Simulation summary

Within r2SCAN+rVV10 with HSE06 band edges, AlF3(01-12) [R-3c] with a SiO2(001) [P41212] overlayer is found to have a valence band step from the substrate to the film of 2.02 eV and a conduction band step from the substrate to the film of -1.17 eV.
Pt_Au at the Au(001)/InP(001) interface (areal density 1.43 × 10¹⁴ cm⁻²) was studied in r²SCAN (remark: an idealized interface; this method failed its lab check on Si and Ge), where its energy change on moving the impurity from the main interface site to a substitutional site in the first gold atomic layer equals 0.00 eV, its solute energy relative to the main interface site (Au site, second atomic layer on the Au side) equals 0.19 eV and its relative energy E_rel on an interior Au lattice site (main interface site taken as zero) equals 0.19 eV.
Within r2SCAN+rVV10 with HSE06 band edges, SrN6(001) [Fddd] with a Zn2SnO4(001) [Imma] [spinel (100)] overlayer is found to have a valence band step from the substrate to the film of -0.16 eV and a conduction band step from the substrate to the film of -2.26 eV.
Within r2SCAN with HSE06 band edges, crystalline WYN2/a-HfO2, with 4.5 O/nm² at the interface (remark: a learned potential made the glass; doubtful) is found to have an EF − Ev at the interface of 4.078 eV.
Within r²SCAN, crystalline W3MoN4/a-ZrO2 (remark: a learned potential made the glass) is found to have a work function of the metal surface exposed by separating the interface of 3.837 eV and a work of separation with slabs frozen at the interface geometry of 2.564 J/m^2.
AlF3(01−12) covered by Pb(111) was studied in r2SCAN+rVV10 with HSE06 band edges, where its Ec − EF at the interface equals 1.42 eV.
amorphous Zn0.7La0.3O0.84N0.21 on 4H-SiC was studied in r2SCAN with hybrid band edges (remark: a learned potential made the glass), where its valence band offset (barrier for holes) equals 0.995 eV.
YAlO3(010) covered by Co(0001) was studied in r2SCAN+rVV10, where its interfacial distance equals 1.78 Å.